Within DFT (r2SCAN), Na3H5Se4O16 (No. 2) is found to have a magnetic moment of 0.00 μB/atom.

Within r2SCAN+U, Bi2ThO5 (C2/m) is found to have a formation energy of -2.42 eV/atom.

ε-Cu3Sn (Cmcm) was studied in DFT (r2SCAN), where its formation energy equals 0.03 eV/atom. Experiment gives Cu3Sn (orthorhombic Cu3Ti type, Pmmn) a formation enthalpy of -32.8 kJ/mol.

MnIrSi (Pnma) was studied in DFT (r2SCAN), where its magnetic moment equals 0.00 μB/atom.